Calculated properties

Zr_Ta in ε-TaN(101̄1) (N termination, site depth 3.3 Å) by RPBE on rescaled rev-vdW-DF2 geometries (remark: the same calculation in rev-vdW-DF2 missed its lab check on pure metals) -> substitution energy (Zr taken from solid Zr, Ta returned to solid Ta) -0.55 eV